Q: What does optB88-vdW give for titanium zirconium tantalum selenide (TiZrTaSe6) (space group #156)?
A: The D(E) averaged from about 0.2 eV below to about 0.2 eV above E_F is 0.402 states/eV per atom.

Task: estimate the MS2 result for TaSiGe (space group #129).
Answer: D(E) averaged from about 0.2 eV below to about 0.2 eV above E_F 0.403 states/eV per atom

Q: What does r2SCAN-L give for Mo2IrRh (space group P4/mmm)?
A: The D(E) averaged from about 0.2 eV below to about 0.2 eV above E_F is 0.551 states/eV per atom and the average Fermi velocity is 6.653 10⁵ m/s.

Task: estimate the hybrid DFT (HSE06) result for Al2PAs (space group #166) (+1.6% biaxial strain in the (0001) plane).
Answer: D(E) averaged from about 0.2 eV below to about 0.2 eV above E_F 0.255 states/eV per atom, strain energy 5.372 meV atom⁻¹ and average in-plane normal stress (+ tensile, − compressive) 2.837 GPa

Q: What does PBEsol+SOC give for ZrAgZn2 (space group Fm-3m)?
A: The D(E) averaged from about 0.2 eV below to about 0.2 eV above E_F is 0.454 states/eV per atom, the average Fermi velocity is 5.039 10⁵ m/s, the G_H is 45.50 GPa, the aggregate Young's modulus Y (VRH) is 121.2 GPa, the C11 is 158.7 GPa and the C12 is 100.8 GPa.

Task: estimate the LAK result for magnesium lutetium nitride (MgLu2N) (space group #194).
Answer: D(E) averaged from about 0.2 eV below to about 0.2 eV above E_F 0.838 states/eV per atom

Q: What does DFT (PBEsol) give for FeCo4Al3 (space group P4/mmm) (on the lattice of FeCo4Ga3)?
A: The D(E) averaged from about 0.2 eV below to about 0.2 eV above E_F is 0.416 states/eV per atom, the electron spin polarization in an energy window around E_F is 24.22 % and the highest spin moment of any atom is 2.819 Bohr magnetons.

Q: What does hybrid DFT (HSE06) give for MgRh2Al (space group P4/mmm)?
A: The D(E) averaged from about 0.2 eV below to about 0.2 eV above E_F is 0.224 states/eV per atom, the average Fermi velocity is 9.509 10⁵ m/s, the G_H is 96.47 GPa, the aggregate Young's modulus Y (VRH) is 241.8 GPa, the C11 is 305.9 GPa and the C12 is 102.2 GPa.

Q: What does rMS-RPBEl give for the Co-Al compound CoAl5 (space group #123)?
A: The D(E) averaged from about 0.2 eV below to about 0.2 eV above E_F is 0.396 states/eV per atom.

Q: What does DFT (PBEsol) give for WPt3 (space group I4/mmm)?
A: The D(E) averaged from about 0.2 eV below to about 0.2 eV above E_F is 0.692 states/eV per atom, the average Fermi velocity is 4.216 10⁵ m/s, the Drude ħω_p (rms average over x, y and z) is 5.104 eV, the unscreened plasma energy in the basal plane is 5.566 eV, the bare c-axis plasma frequency ω_p,c is 4.024 eV and the bulk resistivity × MFP, directional mean is 9.300 10⁻¹⁶ Ω m².

Q: What does DFT (r2SCAN) give for LuB2C2 (space group P4/mbm)?
A: The D(E) averaged from about 0.2 eV below to about 0.2 eV above E_F is 0.153 states/eV per atom.

Task: estimate the DFT (PBEsol) result for the Zn-Mg compound ZnMg (space group #166).
Answer: D(E) averaged from about 0.2 eV below to about 0.2 eV above E_F 0.421 states/eV per atom, Drude ħω_p (rms average over x, y and z) 8.740 eV, unscreened plasma energy in the basal plane 9.026 eV, bare c-axis plasma frequency ω_p,c 8.139 eV, bulk resistivity × MFP, directional mean 8.068 10⁻¹⁶ Ω m² and bulk resistivity × MFP, basal plane 7.676 10⁻¹⁶ Ω m²

Q: What does DFT (PBEsol) give for RuRh (space group P-6m2)?
A: The D(E) averaged from about 0.2 eV below to about 0.2 eV above E_F is 1.073 states/eV per atom, the average Fermi velocity is 4.659 10⁵ m/s, the Drude ħω_p (rms average over x, y and z) is 7.643 eV, the unscreened plasma energy in the basal plane is 7.881 eV, the bare c-axis plasma frequency ω_p,c is 7.143 eV and the bulk resistivity × MFP, directional mean is 4.835 10⁻¹⁶ Ω m².

Task: estimate the WC result for the Ru-Co-Al compound Ru2CoAl3 (space group #123).
Answer: D(E) averaged from about 0.2 eV below to about 0.2 eV above E_F 0.684 states/eV per atom

Q: What does HSE12s give for Na4In2PSb (space group Amm2)?
A: The D(E) averaged from about 0.2 eV below to about 0.2 eV above E_F is 0.457 states/eV per atom.

Q: What does r2SCAN+rVV10 give for CuGaAl2 (space group Cmcm)?
A: The D(E) averaged from about 0.2 eV below to about 0.2 eV above E_F is 0.336 states/eV per atom.

Task: estimate the DFT (PBEsol) result for HgPdAu6 (space group I4/mmm) (remark: doubtful).
Answer: D(E) averaged from about 0.2 eV below to about 0.2 eV above E_F 0.316 states/eV per atom

Task: estimate the r2SCAN+rVV10 result for zirconium selenide (ZrSe2) (space group #186) (on the lattice of TiSe2).
Answer: D(E) averaged from about 0.2 eV below to about 0.2 eV above E_F 0.177 states/eV per atom

Q: What does hybrid DFT (HSE06) give for zinc lanthanum silicide (Zn2LaSi2) (space group #123)?
A: The D(E) averaged from about 0.2 eV below to about 0.2 eV above E_F is 0.262 states/eV per atom.

Task: estimate the WC result for Sn2Au4SbBi (space group #139) (remark: doubtful).
Answer: D(E) averaged from about 0.2 eV below to about 0.2 eV above E_F 0.521 states/eV per atom

Q: What does DFT (LDA) give for the W-Cu-Al compound W2CuAl (space group #47)?
A: The D(E) averaged from about 0.2 eV below to about 0.2 eV above E_F is 0.454 states/eV per atom.

Q: What does hybrid DFT (HSE06) give for TiTaWMo (space group Pmmm)?
A: The D(E) averaged from about 0.2 eV below to about 0.2 eV above E_F is 1.029 states/eV per atom and the average Fermi velocity is 5.542 10⁵ m/s.

Q: What does DFT (PBEsol) give for Au2Cu (space group I4/mcm) (remark: doubtful)?
A: The D(E) averaged from about 0.2 eV below to about 0.2 eV above E_F is 0.333 states/eV per atom.

Q: What does MS-B86bl give for TaSn2Se4Te2 (space group #12) (+1% biaxial strain in the (001) plane)?
A: The D(E) averaged from about 0.2 eV below to about 0.2 eV above E_F is 0.468 states/eV per atom.